Simulation summary

[HSE] BaSrZr2O6 (space group I-42m, no. 121) (remark: doubtful: it includes the strain energy of another functional's geometry): BaZrO3–SrZrO3 mixing energy (I4/mcm endmembers as reference) = 7.591 meV atom⁻¹